DFT results

| Crystal | Symmetry | Case | Theory | Remark | Result |
|---|---|---|---|---|---|
| GaN | R3m | at 7.5 GPa | r2SCAN meta-GGA | - | relative volume change -3.472 % |
| LiBa$_{2}$AgBi$_{2}$ | #187 | - | DFT-LDA | - | volume 31 Å³/atom |
| wurtzite MgTe | - | - | BLYP | without LO-TO splitting | highest optical phonon frequency at Γ 244 1/cm |
| K2NaIrH6 | Fm-3m | - | DFT (PBEsol) | - | static relative permittivity 9 |
| Pd2B | Pnnm | - | HSE06 hybrid DFT | - | average DOS within approximately ±0.4 eV of the Fermi level 0.210 states/eV per atom |
| B2 PdLi | - | - | WC | - | theoretical VBM–CBM gap 0.0 eV |
| BeZn3Hg2S5Se | Cm | - | r2SCAN-L | doubtful | hole effective mass (harmonic mean over directions) 0.395 mₑ |
| Ca$_{2}$Pd$_{2}$Cu | #71 | - | PET-OMAD-S (machine-learned potential) | - | bulk elastic modulus 74 GPa |